Computed values

At the r²SCAN level, Sr$_{4}$Zn$_{3}$In in No. 139 shows an electrons per atom (filled shells, Zn 3d) of 10, a band centre from the Fermi level (filled shells, Zn 3d) of -7.17 eV, an electrons per atom (filled shells, In 5s) of 1.7, a band centre from the Fermi level (filled shells, In 5s) of -5.09 eV, an electrons per atom (filled shells, In 5p) of 3.4 and a band centre from the Fermi level (filled shells, In 5p) of -0.96 eV. According to r²SCAN, La$_{3}$Rh$_{4}$In$_{2}$ in No. 12 has an electrons per atom (filled shells, In 5s) of 1.1, a band centre from the Fermi level (filled shells, In 5s) of -6.15 eV, an electrons per atom (filled shells, In 5p) of 1.9 and a band centre from the Fermi level (filled shells, In 5p) of -2.55 eV. According to r²SCAN, SrGe in Pnma has an electrons per atom (filled shells, Ge 4s) of 1.6, a band centre from the Fermi level (filled shells, Ge 4s) of -8.48 eV, an electrons per atom (filled shells, Ge 4p) of 3.5 and a band centre from the Fermi level (filled shells, Ge 4p) of -2.36 eV. According to r²SCAN, Ca3Mn2Cu2Sb4 in P-3m1 has an electrons per atom (filled shells, Sb 5p) of 4.7 and a band centre from the Fermi level (filled shells, Sb 5p) of -3.11 eV. At the r2SCAN+rVV10 level, C$_{7}$H$_{4}$Ag$_{3}$O$_{5}$P in No. 14 shows an electrons per atom (filled shells, Ag 4d) of 9.9, a band centre from the valence band top (filled shells, Ag 4d) of -2.05 eV, an electrons per atom (filled shells, H 1s) of 0.7, a band centre from the valence band top (filled shells, H 1s) of -5.89 eV, an electrons per atom (filled shells, C 2p) of 2.7 and a band centre from the valence band top (filled shells, C 2p) of -4.95 eV. According to r²SCAN, La$_{2}$MgRh$_{3}$Si$_{4}$ in No. 115 has an electrons per atom (filled shells, Si 3p) of 2.9 and a band centre from the Fermi level (filled shells, Si 3p) of -2.97 eV. At the r2SCAN+rVV10 level, YAgSn$_{2}$Se$_{4}$ in No. 10 shows an electrons per atom (filled shells, Se 4p) of 4.7 and a band centre from the valence band top (filled shells, Se 4p) of -3.55 eV. At the r²SCAN level, YCu$_{2}$Sn$_{2}$ in No. 129 shows an electrons per atom (filled shells, Sn 5p) of 3.2 and a band centre from the Fermi level (filled shells, Sn 5p) of -3.29 eV. At the r²SCAN level, Sr12Pd6In in Im-3 shows an electrons per atom (filled shells, Pd 4d) of 9.7, a band centre from the Fermi level (filled shells, Pd 4d) of -2.79 eV, an electrons per atom (filled shells, In 5s) of 1.7, a band centre from the Fermi level (filled shells, In 5s) of -4.96 eV, an electrons per atom (filled shells, In 5p) of 3.4 and a band centre from the Fermi level (filled shells, In 5p) of -0.91 eV. At the r²SCAN level, Ba7EuIr2O12 in R32 shows an electrons per atom (filled shells, Ba 5p) of 5.8, a band centre from the valence band top (filled shells, Ba 5p) of -12.24 eV, an electrons per atom (filled shells, Eu 5d) of 1.1, a band centre from the valence band top (filled shells, Eu 5d) of -3.59 eV, an electrons per atom (filled shells, Eu 4f) of 6.4 and a band centre from the valence band top (filled shells, Eu 4f) of -0.70 eV. According to r²SCAN, La$_{4}$Ir$_{2}$Sn$_{3}$Ge$_{2}$ in No. 12 has an electrons per atom (filled shells, Sn 5s) of 1.4, a band centre from the Fermi level (filled shells, Sn 5s) of -7.43 eV, an electrons per atom (filled shells, Sn 5p) of 2.7, a band centre from the Fermi level (filled shells, Sn 5p) of -2.19 eV, an electrons per atom (filled shells, Ge 4s) of 1.4 and a band centre from the Fermi level (filled shells, Ge 4s) of -8.68 eV. According to r²SCAN, Cu3Ag in C2/m has an electrons per atom (filled shells, Cu 3d) of 9.8, a band centre from the Fermi level (filled shells, Cu 3d) of -2.86 eV, an electrons per atom (filled shells, Ag 4d) of 9.8 and a band centre from the Fermi level (filled shells, Ag 4d) of -5.11 eV. At the r2SCAN+U+rVV10 level, CsNaMnCl$_{6}$ in No. 149 shows an electrons per atom (filled shells, Cs 5p) of 6.0, a band centre from the valence band top (filled shells, Cs 5p) of -6.05 eV, an electrons per atom (filled shells, Mn 3d) of 5.0, a band centre from the valence band top (filled shells, Mn 3d) of -3.72 eV, an electrons per atom (filled shells, Cl 3p) of 5.5 and a band centre from the valence band top (filled shells, Cl 3p) of -1.28 eV. According to r²SCAN, KCuF6 in C2/m has an electrons per atom (filled shells, K 3p) of 6.0, a band centre from the valence band top (filled shells, K 3p) of -8.95 eV, an electrons per atom (filled shells, Cu 3d) of 8.4, a band centre from the valence band top (filled shells, Cu 3d) of -4.99 eV, an electrons per atom (filled shells, F 2p) of 5.5 and a band centre from the valence band top (filled shells, F 2p) of -1.54 eV. At the r²SCAN level, ordered ZrAs$_{0.75}$P$_{0.25}$ in No. 164 shows an electrons per atom (filled shells, P 3p) of 3.7 and a band centre from the Fermi level (filled shells, P 3p) of -4.19 eV. According to r²SCAN, Pd$_{4}$Al$_{3}$Si in No. 146 has an electrons per atom (filled shells, Pd 4d) of 9.3, a band centre from the Fermi level (filled shells, Pd 4d) of -4.48 eV, an electrons per atom (filled shells, Al 3p) of 2.1, a band centre from the Fermi level (filled shells, Al 3p) of -4.62 eV, an electrons per atom (filled shells, Si 3p) of 2.8 and a band centre from the Fermi level (filled shells, Si 3p) of -4.83 eV. According to r²SCAN, Ca$_{2}$LaAg$_{2}$Al$_{7}$ in No. 166 has an electrons per atom (filled shells, Al 3p) of 2.5 and a band centre from the Fermi level (filled shells, Al 3p) of -2.98 eV. According to r2SCAN+U, CoCr3(PO4)6 in P1 has an electrons per atom (filled shells, Co 3d) of 6.7, a band centre from the Fermi level (filled shells, Co 3d) of -5.03 eV, an electrons per atom (filled shells, Cr 3d) of 3.9, a band centre from the Fermi level (filled shells, Cr 3d) of -3.80 eV, an electrons per atom (filled shells, P 3p) of 1.0 and a band centre from the Fermi level (filled shells, P 3p) of -5.38 eV. At the r2SCAN+rVV10 level, C6H12N2S2 in P21/c shows an electrons per atom (filled shells, S 3p) of 4.1 and a band centre from the valence band top (filled shells, S 3p) of -2.21 eV. According to r2SCAN+rVV10, La$_{2}$YBi$_{3}$ in No. 139 has an electrons per atom (filled shells, Bi 6p) of 3.8 and a band centre from the Fermi level (filled shells, Bi 6p) of -1.88 eV. According to r2SCAN+rVV10, LaCmPo$_{6}$ in No. 38 has an electrons per atom (filled shells, Cm 5f) of 7.1, a band centre from the Fermi level (filled shells, Cm 5f) of -3.68 eV, an electrons per atom (filled shells, Po 6p) of 4.2 and a band centre from the Fermi level (filled shells, Po 6p) of -2.45 eV. According to r²SCAN, ZrPd$_{5}$Sn in No. 123 has an electrons per atom (filled shells, Sn 5p) of 2.7 and a band centre from the Fermi level (filled shells, Sn 5p) of -3.75 eV. According to r2SCAN+rVV10, BiSn$_{3}$S$_{6}$ in No. 11 has an electrons per atom (filled shells, S 3p) of 4.6 and a band centre from the Fermi level (filled shells, S 3p) of -3.47 eV. According to r²SCAN, Ag$_{2}$Au$_{3}$Ge in No. 65 has an electrons per atom (filled shells, Ag 4d) of 9.9, a band centre from the Fermi level (filled shells, Ag 4d) of -4.61 eV, an electrons per atom (filled shells, Au 5d) of 9.7, a band centre from the Fermi level (filled shells, Au 5d) of -4.57 eV, an electrons per atom (filled shells, Ge 4s) of 1.8 and a band centre from the Fermi level (filled shells, Ge 4s) of -8.17 eV. At the r2SCAN+U level, CaNiCoF$_{6}$ in No. 102 shows an electrons per atom (filled shells, Ni 3d) of 8.1, a band centre from the valence band top (filled shells, Ni 3d) of -2.43 eV, an electrons per atom (filled shells, Co 3d) of 7.1, a band centre from the valence band top (filled shells, Co 3d) of -2.06 eV, an electrons per atom (filled shells, F 2p) of 5.8 and a band centre from the valence band top (filled shells, F 2p) of -3.68 eV. According to r²SCAN, LiRh$_{2}$Si in No. 225 has an electrons per atom (filled shells, Rh 4d) of 8.5, a band centre from the Fermi level (filled shells, Rh 4d) of -2.70 eV, an electrons per atom (filled shells, Si 3p) of 2.8 and a band centre from the Fermi level (filled shells, Si 3p) of -4.28 eV. According to r²SCAN, TiMnPt$_{14}$ in No. 123 has an electrons per atom (filled shells, Ti 3d) of 2.7, a band centre from the Fermi level (filled shells, Ti 3d) of -3.03 eV, an electrons per atom (filled shells, Mn 3d) of 5.5, a band centre from the Fermi level (filled shells, Mn 3d) of -2.89 eV, an electrons per atom (filled shells, Pt 5d) of 8.9 and a band centre from the Fermi level (filled shells, Pt 5d) of -3.48 eV. According to r2SCAN+U, Sr2CaCu3O6 in P4/mmm has an electrons per atom (filled shells, Cu 3d) of 9.3, a band centre from the Fermi level (filled shells, Cu 3d) of -3.50 eV, an electrons per atom (filled shells, O 2p) of 5.2 and a band centre from the Fermi level (filled shells, O 2p) of -2.50 eV. At the r²SCAN level, Mg$_{2}$PdAgAu$_{4}$ in No. 123 shows an electrons per atom (filled shells, Pd 4d) of 9.6, a band centre from the Fermi level (filled shells, Pd 4d) of -2.55 eV, an electrons per atom (filled shells, Ag 4d) of 9.9, a band centre from the Fermi level (filled shells, Ag 4d) of -5.10 eV, an electrons per atom (filled shells, Au 5d) of 9.8 and a band centre from the Fermi level (filled shells, Au 5d) of -4.76 eV. At the r2SCAN+rVV10 level, Ta4MoSe9S in R3m shows an electrons per atom (filled shells, Ta 5d) of 3.9, an electrons per atom (filled shells, Mo 4d) of 5.2, a band centre from the Fermi level (filled shells, Mo 4d) of -2.86 eV, an electrons per atom (filled shells, Se 4p) of 4.3, a band centre from the Fermi level (filled shells, Se 4p) of -3.20 eV and an electrons per atom (filled shells, S 3p) of 4.4. At the r²SCAN level, V12PdSn3 in Pmmm shows an electrons per atom (filled shells, V 3d) of 4.0, a band centre from the Fermi level (filled shells, V 3d) of -1.50 eV, an electrons per atom (filled shells, Pd 4d) of 9.1, a band centre from the Fermi level (filled shells, Pd 4d) of -4.12 eV, an electrons per atom (filled shells, Sn 5s) of 1.3 and a band centre from the Fermi level (filled shells, Sn 5s) of -8.63 eV. At the r²SCAN level, K2RhOs3O12 in R-3m shows an electrons per atom (filled shells, K 3p) of 6.0, a band centre from the Fermi level (filled shells, K 3p) of -13.63 eV, an electrons per atom (filled shells, Rh 4d) of 7.1, a band centre from the Fermi level (filled shells, Rh 4d) of -2.99 eV, an electrons per atom (filled shells, Os 5d) of 5.1 and a band centre from the Fermi level (filled shells, Os 5d) of -5.59 eV.